DFT results

Task: estimate the r2SCAN+rVV10//rev-vdW-DF2 result for Rh(CH2CHCH2)(CO)* → Rh(CO)* + CH2CHCH2* on Si-terminated RhSi(011) (MnP type, lattice parameters b < a < c) (remark: the same calculation in rev-vdW-DF2 missed its lab check; only an estimate, as no saddle converged).
Answer: activation barrier relative to the adsorbed reactant 0.55 eV

Task: estimate the RPBE//rev-vdW-DF2 result for IrCl(CO)3* → Ir(CO)3* + Cl* on Ir(111) (remark: it probably has a faster way to split).
Answer: activation barrier relative to the adsorbed reactant 0.11 eV and transition-state energy referenced to the vapor-phase reactant -1.44 eV

Task: estimate the RPBE//rev-vdW-DF2 result for Ta(NH2)Br2* decomposition to TaBr2* and NH2* over the N-terminated (10-11) facet of epsilon-TaN.
Answer: activation barrier relative to the adsorbed reactant 0.66 eV

Task: estimate the rev-vdW-DF2 result for the reaction AlH2(acac)* → AlH(acac)* + H* on Cu(111) (acac: acetylacetonate) (remark: this method missed its lab check; the saddle is mainly another motion than the bond's breaking; further bonds break past the saddle).
Answer: activation barrier relative to the adsorbed reactant 0.17 eV and transition-state energy referenced to the vapor-phase reactant -1.23 eV

Task: estimate the r2SCAN+rVV10//rev-vdW-DF2 result for the elementary step C2H5* + * → CH3* + CH2* on Ru(0001) (remark: the same calculation in rev-vdW-DF2 missed its lab check).
Answer: activation barrier relative to the adsorbed reactant 0.98 eV

Q: What does r2SCAN+rVV10//rev-vdW-DF2 give for the surface reaction pentane-2,4-dionate(a) → CH3CCHC(CH3)O(a) + O(a) over Al/Ir-terminated IrAl(110) (acac: acetylacetonate) (remark: the same calculation in rev-vdW-DF2 missed its lab check)?
A: The activation barrier relative to the adsorbed reactant is 0.38 eV.

Q: What does optB88-vdW//rev-vdW-DF2 give for the breakup of adsorbed Al(N(CH3)2)F into surface-bound AlF and N(CH3)2 fragments on the Al/Ni-terminated (110) face of NiAl (remark: the same calculation in rev-vdW-DF2 missed its lab check)?
A: The activation barrier relative to the adsorbed reactant is 1.10 eV.

Task: estimate the rev-vdW-DF2 result for the reaction Al(Cp)* → Al* + (Cp)* on Al-terminated Al3Ta(110) (remark: this method missed its lab check).
Answer: activation barrier relative to the adsorbed reactant 0.36 eV and transition-state energy referenced to the vapor-phase reactant -1.07 eV

Task: estimate the RPBE//rev-vdW-DF2 result for *CHCHCHCHCC → *CCHCHCHCC + *H on t-WSi2(112) (tetragonal phase, Si-terminated) (remark: the surface itself rearranges).
Answer: activation barrier relative to the adsorbed reactant 1.39 eV

Q: What does rev-vdW-DF2 give for CCHC* → CHC* + C* on Ni(111) (remark: this method missed its lab check)?
A: The activation barrier relative to the adsorbed reactant is 1.26 eV.

Q: What does RPBE//rev-vdW-DF2 give for the elementary step SiH3CH2CHCH2* → CH2CHCH2* + SiH3* on CoSi(100) with mixed Co/Si termination (remark: it probably has a faster way to split)?
A: The activation barrier relative to the adsorbed reactant is 0.99 eV and the transition-state energy referenced to the vapor-phase reactant is -0.03 eV.

Task: estimate the rev-vdW-DF2 result for the reaction cod* → cyclo[CCH2CH2CHCHCH2CH2CH]* + H* on Si-terminated IrSi(011) (axes b < a < c) (cod: 1,5-cyclooctadiene) (remark: this method missed its lab check).
Answer: activation barrier relative to the adsorbed reactant 0.99 eV and transition-state energy referenced to the vapor-phase reactant -0.88 eV